barium monosilicide [Cmcm] / DFT-r2SCAN / density: 4.34 g/cm³ / energy above competing phases: -30 meV/atom / cohesive energy: 3.88 eV/atom / states at Fermi level: 0.24 per eV per atom [observed: density = 4.433 g/cm³ (X-ray)]
Tl2SnF6 [P-3m1] / r2SCAN+rVV10 / density: 7.27 g/cm³ / energy above competing phases: -67 meV/atom / cohesive energy: 3.99 eV/atom
BaRu2O6 [P-31m] / DFT-r2SCAN / density: 5.38 g/cm³ / energy above competing phases: -36 meV/atom / cohesive energy: 5.17 eV/atom
Sc2Al [P63/mmc] / DFT-r2SCAN / density: 3.04 g/cm³ / energy above competing phases: -20 meV/atom / cohesive energy: 4.26 eV/atom / states at Fermi level: 0.90 per eV per atom
BiGeTe3 [R-3] / r2SCAN+D4 / density: 6.41 g/cm³ / energy above competing phases: -35 meV/atom
Fe4Ni3 [I4/mmm] / DFT-r2SCAN / density: 8.41 g/cm³ / energy above competing phases: 11 meV/atom / cohesive energy: 4.74 eV/atom / states at Fermi level: 0.63 per eV per atom
Na3LaO3 [Pm-3m] / DFT-r2SCAN / density: 3.70 g/cm³ / energy above competing phases: 28 meV/atom / cohesive energy: 4.45 eV/atom
Sr2HfS4 [Pbam] / r2SCAN+rVV10 / density: 4.64 g/cm³ / energy above competing phases: 30 meV/atom / cohesive energy: 5.47 eV/atom
Zr3Ni4Sb4 [I-42m] / DFT-PBEsol / density: 7.64 g/cm³ / energy above competing phases: -11 meV/atom
sulfur monobromide [Aea2] / r2SCAN+D4 / density: 3.14 g/cm³ / energy above competing phases: -21 meV/atom
thallic sulfide [Cmc21] / r2SCAN+rVV10 / density: 6.44 g/cm³ / energy above competing phases: 14 meV/atom / cohesive energy: 3.04 eV/atom
manganese bismuth telluride [R-3m] / r2SCAN+rVV10 / density: 7.30 g/cm³ / energy above competing phases: 12 meV/atom / cohesive energy: 2.99 eV/atom
A15 Nb3Ga [Pm-3n] / DFT-PBEsol / density: 8.61 g/cm³ / energy above competing phases: 44 meV/atom / states at Fermi level: 1.64 per eV per atom
langasite-type barium tantalum gallium silicate / DFT-r2SCAN / density: 5.48 g/cm³ / energy above competing phases: -23 meV/atom / cohesive energy: 6.03 eV/atom
Ba4Ta2O9 [P63/m] / DFT-r2SCAN / density: 6.59 g/cm³ / cohesive energy: 6.54 eV/atom
chalcopyrite CuBSe2 / DFT-PBEsol / density: 5.83 g/cm³ / energy above competing phases: 32 meV/atom